compound  case  method  remark  result
amorphous In-Zn-O with In:Zn = 1:2  O atom (bonded to 2 In and 2 Zn; 2.77 Å from the defect) at interstitial H (charge -1; as a hydroxyl; nearest metals Zn at 2.5 Å, Zn at 2.5 Å, In at 2.7 Å, In at 2.9 Å and Zn at 3.0 Å)  r2SCAN meta-GGA  such values missed their lab check; a learned potential made the glass; it may ionize in a larger cell; metals trap two of the electrons, and in HSE06 such forms are almost never as stable as charge +1; includes a lasting rearrangement of the glass  quadrupole coupling C_Q of ¹⁷O -1.93 MHz; field-gradient asymmetry η 0.38
pyridine adsorbed on α-quartz SiO2(10-10) with 7.6 vicinal silanols per nm²  coverage 0.76 per nm², intact  r2SCAN+rVV10  -  shortest hydrogen bond (O-H···N, from the surface's H to the acceptor) 1.55 Å
antiferrodistortive strontium titanium oxide  molybdenum substitutional on titanium (MoTi), charge -1, spin 3/2, about C4h symmetry, nucleus: Ti with 6 O at 1.88 to 1.99 Å, 3.9 Å from the atom with the most spin, mean of 6 alike  HSE06 hybrid DFT  some of the distortion may be the host's own  net spin on the atom (in its Voronoi cell) 0.084 electrons; net p spin on the atom (in its PAW sphere) 0.001 electrons; net d spin on the atom (in its PAW sphere) 0.084 electrons
adsorbed SiH3SiH2 on Me-amd-precovered (2.4 nm⁻²) Ru(10-15)  1.69 nm² cell, Me-amd: N,N'-dimethylacetamidinate  optB88-vdW//rev-vdW-DF2  the same calculation in rev-vdW-DF2 missed its lab check on clean surfaces; an adsorbate has partly split; an adsorbed state may be short-lived; the clean surface was searched harder than the layer; the clean surface's cell may differ in width  change in adsorption energy from the clean surface (positive if weaker) 0.33 eV
amorphous In-Ga-Zn oxide (In:Ga:Zn = 3:2:1)  O atom (bonded to 1 In, 1 Ga and 2 Zn; 2.51 Å from the defect) at interstitial H (charge -1; as H on metal; nearest metals Zn at 1.7 Å, In at 2.0 Å, Ga at 3.0 Å, In at 3.3 Å and Zn at 3.4 Å)  r2SCAN meta-GGA  not checked against measurements; a learned potential made the glass; usually not the lowest form at this charge; includes a lasting rearrangement of the glass; without the cell's charged background, about 0.2 eV higher per unit of positive charge; with the core hole its sign may differ  initial-state O 1s binding-energy shift (relative to its element's mean in the defect-free film) -0.01 eV; initial-state O 1s binding-energy shift (relative to the same atom without the defect) -0.35 eV
a shorted capacitor of monoclinic (P21/c) HfO2 (001) between Ir(110) electrodes  8 cation planes thick, clamped to the polar phase's lattice, twofold axis a along the polar phase's long axis, fcc Ir strained to fit the film, abrupt single-domain model  HSE06 band edges on the r2SCAN+rVV10 line-up  this method missed its lab check  electron barrier (mean of both interfaces) 2.54 eV; hole barrier (mean of both interfaces) 3.22 eV
near-interface Ge dangling bond with two Si and one Ge back-bonds at SiO2 on strain-relaxed Si0.5Ge0.5(001)  1.4 Å into the Si0.5Ge0.5 from interface 1, total charge 0, reaction: Ge-Cl + H2O → Ge-OH + HCl  HISS  one path at one site in one model; the climb out of an intermediate well exceeds this barrier; more than one step, with one saddle converged; not checked against measurements  reverse barrier 0.07 eV
SiH4* → SiH3* + H* on I-precovered, Si-terminated tetragonal MoSi2(112) (6.5 I/nm²)  1.24 nm² cell  RPBE//rev-vdW-DF2  the surface itself rearranges; the layer rearranges into a lower form than its reference; the layer has a lower arrangement that the search missed  reverse activation barrier from the separately adsorbed products 0.92 eV
gas-phase reaction Ga(CH3)2F + HF → Ga(CH3)F2 + CH4  -  ωB97X-D3(BJ)  -  reaction entropy at 298 K and 1 bar -11.4 J/(mol K); zero-point contribution to the reaction enthalpy 5.5 kJ/mol
bare Pt(111) surface  surface Pt atom (bonded to 9 Pt, and to N of the adsorbate; 0.2 Å above the adsorbate-free surface's top heavy atom) beside reacted NF3 (split into FN (on Pt) and 2 × F (on Pt)), coverage 0.94 per nm²  r2SCAN ΔSCF on r2SCAN+rVV10 geometries  its lab check passed, but had no case like this; other products may be lower  core-level Pt 4f7/2 binding energy (from the Fermi level, calibrated to one measured line) 72.58 eV; core-level Pt 4f7/2 binding-energy shift (relative to the substrate's own line) 1.51 eV; initial-state part of the Pt 4f7/2 shift (relative to the substrate's own line) 1.12 eV; final-state (screening) part of the Pt 4f7/2 shift (relative to the substrate's own line) 0.39 eV
amorphous 2:1:3 indium-gallium-zinc oxide  O atom (bonded to 2 In and 2 Zn; 3.74 Å from the defect) at an O vacancy with one H 2.2 Å away (charge -1; as H on metal; the missing O was bonded to 1 Ga and 2 Zn; the metals nearest to the vacant site are In at 1.6 Å, In at 1.8 Å, Ga at 2.5 Å, Zn at 2.6 Å and Zn at 3.2 Å)  HSE06 on r2SCAN geometries  such values missed their lab check; a learned potential made the glass; the structure isn't a minimum in HSE06; metals trap two of the electrons, and in HSE06 such forms are almost never as stable as charge +1; includes a lasting rearrangement of the glass  quadrupole coupling C_Q of ¹⁷O 3.87 MHz
amorphous Ga2O3  O atom (neighbours Ga at 1.79 Å (which has 4 O), Ga at 1.82 Å (5 O)), defect-free, quenched sample 6  r2SCAN meta-GGA  not checked against measurements; a learned potential made the glass  initial-state O 1s binding-energy shift (relative to its element's mean in the defect-free film) -0.75 eV